Computed values

| compound | functional | remark | VBO (film − the substrate) [eV] | CBO (film − the substrate) [eV] |
|---|---|---|---|---|
| I-42m Cu2CdSnS4(103) on I-42d CuInSe2(103) | r2SCAN+rVV10 with HSE06 band edges | - | -0.165 | 0.164 |
| P2₁ HfZrO₄ (001) [ferroelectric hafnia (100)] on a Pnma GeS (001) substrate | r2SCAN+rVV10 with HSE06 band edges | - | -3.11 | 0.918 |
| Pnma SrH2(001) on F-43m InP(110) | r2SCAN+rVV10 with HSE06 band edges | - | -1.68 | 1.14 |
| Pbam Pb3O4(100) on R-3c AlF3(10-14) | r2SCAN+rVV10 with HSE06 band edges | - | 4.60 | -4.40 |
| P4̄m2 Si₃Ge (112) [diamond structure (110)] on a F4̄3m GaSb (110) substrate | r2SCAN+rVV10 with HSE06 band edges | - | 0.110 | 0.320 |
| Cmc2₁ BaMgF₄ (010) on an I4̄2d CuGaSe₂ (101) substrate, fit 2 | r2SCAN+rVV10 with HSE06 band edges | - | -4.82 | 3.28 |
| P3̄m1 SnS₂ (0001) on a R3̄m RbDyS₂ (101̄4) substrate | r2SCAN+rVV10 with HSE06 band edges | 4f levels left out | -1.62 | -2.48 |
| I4/mmm Ca₄P₂O (101) on a F4̄3m InP (100) substrate, fit 2 | r2SCAN+rVV10 with HSE06 band edges | - | 0.170 | 0.824 |
| F-43m BN(100) on Pm-3m SrTiO3(100) | r2SCAN+rVV10 with HSE06 band edges | - | 1.33 | 3.79 |
| Fm3̄m NaCl (100) on a Pnma CaSnO₃ (010) substrate | r2SCAN+rVV10 with HSE06 band edges | - | -0.593 | 1.88 |
| Pnnm FeP₂ (101) on a Pnnm RuP₂ (101) substrate | r2SCAN+rVV10 with HSE06 band edges | - | -0.452 | 0.116 |
| C2/m MgV₂O₆ (001) on an I4̄2d CuInSe₂ (110) substrate | r2SCAN+rVV10 with HSE06 band edges | - | -2.49 | 0.754 |
| Pnma BaBr₂ (001) on a C2/c Nb₂O₅ (100) substrate, fit 2 | r2SCAN+rVV10 with HSE06 band edges | - | 1.88 | 2.97 |
| P2₁/c XeF₄ (111̄) on a P6₃/mmc AgCoO₂ (0001) substrate | r2SCAN+rVV10 with HSE06 band edges | - | -1.58 | 0.276 |
| I-42m Ag2ZnSnS4(001) on P4mm BaTiO3(100) | r2SCAN+rVV10 with HSE06 band edges | - | 1.56 | -0.402 |
| Fm3̄m PbTe (110) on a F4̄3m GaAs (110) substrate | r2SCAN+rVV10 with HSE06 band edges | - | -0.213 | -1.13 |
| I4/mmm SnF₄ (001) on a Fddd Sc₂Te₃ (001) substrate | r2SCAN+rVV10 with HSE06 band edges | - | -5.75 | -0.534 |
| P2/c MgWO₄ (010) on a R3̄m BaTiF₆ (011̄2) substrate, fit 2 | r2SCAN+rVV10 with HSE06 band edges | - | 2.22 | 0.400 |
| I4/mmm Sr₄As₂O (001) on a Pnma GeSe (001) substrate | r2SCAN+rVV10 with HSE06 band edges | - | 0.234 | 0.650 |
| Pnma Ca₂Si (011) on an I4/mcm Ba₃SiO₅ (112) substrate | r2SCAN+rVV10 with HSE06 band edges | - | 3.89 | -0.377 |
| Fm3̄m Na₂Te (110) on a Pn3̄m Cu₂O (110) substrate, fit 2 | r2SCAN+rVV10 with HSE06 band edges | - | -0.732 | 0.0352 |
| F4̄3m AlP (110) on a Fm3̄m PbTe (110) substrate | r2SCAN+rVV10 with HSE06 band edges | - | -0.441 | 1.44 |
| P2₁/c Sr₂B₂O₅ (101) on a P2₁/c TaON (100) substrate | r2SCAN+rVV10 with HSE06 band edges | - | 1.68 | 4.77 |
| Fd3̄m Si (110) on a R3̄m B₆P (011̄2) substrate | r2SCAN+rVV10 with HSE06 band edges | - | 1.52 | -0.564 |
| I4/mmm Ba₃In₂O₆ (001) on a P4̄2₁m BaTe₃ (001) substrate | r2SCAN+rVV10 with HSE06 band edges | - | 0.0349 | 0.768 |
| P6₃/mmc WSe₂ (0001) on a P6₃/mmc Al₅C₃N (0001) substrate | r2SCAN+rVV10 with HSE06 band edges | - | -0.443 | -1.33 |
| P4/nmm PrSF (001) on an I4/mmm CaO₂ (001) substrate | r2SCAN+rVV10 with HSE06 band edges | 4f levels left out | 1.16 | -1.87 |
| P3̄m1 MgBe₂N₂ (0001) on a R3̄ ZnGeO₃ (0001) substrate | r2SCAN+rVV10 with HSE06 band edges | - | 3.38 | 4.34 |
| Cmcm CaPtO3(011) on P-4m2 CdZnTe2(001) [zincblende (100)] | r2SCAN+rVV10 with HSE06 band edges | - | -1.05 | 0.528 |
| F-43m ScNiSb(110) on Pm-3m BaSnO3(110) | r2SCAN+rVV10 with HSE06 band edges | - | 3.58 | 1.36 |
| Ibam SiS2(110) on P42/mnm SnO2(100), fit 2 | r2SCAN+rVV10 with HSE06 band edges | - | 2.10 | 3.13 |
| F4̄3m SiGe (110) on an I4̄2d CuGaSe₂ (110) substrate | r2SCAN+rVV10 with HSE06 band edges | - | 0.712 | 0.356 |